Simulation summary

r2SCAN+rVV10 run on Cs3Ag4C16Cl7 (Pm) finished: average volume per atom = 18 Å3/atom